Within r2SCAN with HSE06's opening, amorphous SiO2/largely crystalline HfO2 with an oxide layer of Pr, at 3.6×10¹⁴ cations/cm² (remark: a learned potential made the glass; this method failed its lab check; 4f levels left out) is found to have a calculated slab band gap of 5.024 eV.
Within r2SCAN with HSE06's opening, the amorphous-SiO2/mostly crystalline HfO2 interface with an oxide layer of Lu and V in a 50:50 ratio (remark: a learned potential made the glass) is found to have a calculated slab band gap of 3.200 eV.
Within r2SCAN with HSE06's opening, amorphous SiO2/largely crystalline HfO2 with an oxide layer of 50% Li and 50% Mg (remark: a learned potential made the glass) is found to have a calculated slab band gap of 4.847 eV.
amorphous SiO2/largely crystalline HfO2 with an oxide layer of 75% Dy and 25% Na was studied in r2SCAN with HSE06's opening (remark: a learned potential made the glass; 4f levels left out), where its calculated slab band gap equals 4.831 eV.
amorphous SiO2/largely crystalline HfO2 with an oxide layer of 75% Ho and 25% Ba was studied in r2SCAN with HSE06's opening (remark: a learned potential made the glass; 4f levels left out), where its calculated slab band gap equals 4.921 eV.
Within r2SCAN with HSE06's opening, the amorphous-SiO2/mostly crystalline HfO2 interface with an oxide layer of Ac and Ge in a 50:50 ratio (remark: a learned potential made the glass) is found to have a calculated slab band gap of 4.718 eV.
amorphous SiO2/largely crystalline HfO2 with a mixed oxide layer of 50% Ge and 50% Lu at 10.9×10¹⁴ cations/cm² was studied in r2SCAN with HSE06's opening (remark: a learned potential made the glass; this method failed its lab check), where its calculated slab band gap equals 4.576 eV.
the amorphous-SiO2/mostly crystalline HfO2 interface with an oxide layer of Be and Ce in a 75:25 ratio was studied in r2SCAN with HSE06's opening (remark: a learned potential made the glass), where its calculated slab band gap equals 2.676 eV.
the amorphous-SiO2/mostly crystalline HfO2 interface with an oxide layer of Nb and Dy in a 75:25 ratio was studied in r2SCAN with HSE06's opening (remark: a learned potential made the glass; 4f levels left out), where its calculated slab band gap equals 4.228 eV.
Within r2SCAN with HSE06's opening, amorphous SiO2/largely crystalline HfO2 with an oxide layer of 75% Mo and 25% La (remark: a learned potential made the glass) is found to have a calculated slab band gap of 3.143 eV.
the amorphous-SiO2/mostly crystalline HfO2 interface with an oxide layer of Nb and Mg in a 75:25 ratio was studied in r2SCAN with HSE06's opening (remark: a learned potential made the glass), where its calculated slab band gap equals 4.094 eV.
the amorphous-SiO2/mostly crystalline HfO2 interface with an oxide layer of Nd and Sm in a 75:25 ratio was studied in r2SCAN with HSE06's opening (remark: a learned potential made the glass; 4f levels left out), where its calculated slab band gap equals 4.969 eV.
amorphous SiO2/largely crystalline HfO2 with an oxide layer of 50% La and 50% Lu, at 10.9×10¹⁴ cations/cm² was studied in r2SCAN with HSE06's opening (remark: a learned potential made the glass; this method failed its lab check), where its calculated slab band gap equals 4.886 eV.
Within r2SCAN with HSE06's opening, amorphous SiO2/largely crystalline HfO2 with an oxide layer of 50% Be and 50% Nb, at 10.9×10¹⁴ cations/cm² (remark: a learned potential made the glass; this method failed its lab check) is found to have a calculated slab band gap of 4.211 eV.
the amorphous-SiO2/mostly crystalline HfO2 interface with an oxide layer of W and Na in a 75:25 ratio was studied in r2SCAN with HSE06's opening (remark: a learned potential made the glass), where its calculated slab band gap equals 3.732 eV.
amorphous SiO2/largely crystalline HfO2 with a mixed oxide layer of 50% Sn and 50% Ti at 10.9×10¹⁴ cations/cm² was studied in r2SCAN with HSE06's opening (remark: a learned potential made the glass; this method failed its lab check), where its calculated slab band gap equals 3.786 eV.
the amorphous-SiO2/mostly crystalline HfO2 interface with an oxide layer of Ge and Nb in a 50:50 ratio was studied in r2SCAN with HSE06's opening (remark: a learned potential made the glass), where its calculated slab band gap equals 4.332 eV.
the amorphous-SiO2/mostly crystalline HfO2 interface with an oxide layer of Al and In in a 50:50 ratio was studied in r2SCAN with HSE06's opening (remark: a learned potential made the glass), where its calculated slab band gap equals 4.143 eV.
the amorphous-SiO2/mostly crystalline HfO2 interface with an oxide layer of Ca and Sm in a 50:50 ratio was studied in r2SCAN with HSE06's opening (remark: a learned potential made the glass; 4f levels left out), where its calculated slab band gap equals 4.890 eV.
the amorphous-SiO2/mostly crystalline HfO2 interface with an oxide layer of Ho and Nb in a 75:25 ratio was studied in r2SCAN with HSE06's opening (remark: a learned potential made the glass; 4f levels left out), where its calculated slab band gap equals 4.532 eV.
Within r2SCAN with HSE06's opening, the amorphous-SiO2/mostly crystalline HfO2 interface with an oxide layer of La and Na in a 50:50 ratio (remark: a learned potential made the glass) is found to have a calculated slab band gap of 4.765 eV.
the amorphous-SiO2/mostly crystalline HfO2 interface with an oxide layer of La and U in a 50:50 ratio was studied in r2SCAN with HSE06's opening (remark: a learned potential made the glass), where its calculated slab band gap equals 2.892 eV.
Within r2SCAN with HSE06's opening, amorphous SiO2/largely crystalline HfO2 with a mixed oxide layer of 50% Ga and 50% Sc at 3.6×10¹⁴ cations/cm² (remark: a learned potential made the glass; this method failed its lab check) is found to have a calculated slab band gap of 5.022 eV.
the amorphous-SiO2/mostly crystalline HfO2 interface with an oxide layer of Ba and Po in a 50:50 ratio was studied in r2SCAN with HSE06's opening (remark: a learned potential made the glass), where its calculated slab band gap equals 3.729 eV.
Within r2SCAN with HSE06's opening, amorphous SiO2/largely crystalline HfO2 with an oxide layer of 75% Al and 25% Nb (remark: a learned potential made the glass) is found to have a calculated slab band gap of 4.423 eV.
the amorphous-SiO2/mostly crystalline HfO2 interface with an oxide layer of Sc and V in a 75:25 ratio was studied in r2SCAN with HSE06's opening (remark: a learned potential made the glass), where its calculated slab band gap equals 3.565 eV.
Within r2SCAN with HSE06's opening, the amorphous-SiO2/mostly crystalline HfO2 interface with an oxide layer of Ca and Pb in a 50:50 ratio (remark: a learned potential made the glass) is found to have a calculated slab band gap of 4.182 eV.
the amorphous-SiO2/mostly crystalline HfO2 interface with an oxide layer of Mo and Pb in a 75:25 ratio was studied in r2SCAN with HSE06's opening (remark: a learned potential made the glass), where its calculated slab band gap equals 3.222 eV.
amorphous SiO2/largely crystalline HfO2 with an oxide layer of 75% Nb and 25% Ba was studied in r2SCAN with HSE06's opening (remark: a learned potential made the glass), where its calculated slab band gap equals 4.189 eV.
Within r2SCAN with HSE06's opening, the amorphous-SiO2/mostly crystalline HfO2 interface with an oxide layer of Ti and Bi in a 75:25 ratio (remark: a learned potential made the glass) is found to have a calculated slab band gap of 4.276 eV.
Within r2SCAN with HSE06's opening, the amorphous-SiO2/mostly crystalline HfO2 interface with an oxide layer of Sm and Al in a 75:25 ratio (remark: a learned potential made the glass; 4f levels left out) is found to have a calculated slab band gap of 4.952 eV.
the amorphous-SiO2/mostly crystalline HfO2 interface with an oxide layer of Y and Ta in a 75:25 ratio was studied in r2SCAN with HSE06's opening (remark: a learned potential made the glass), where its calculated slab band gap equals 4.962 eV.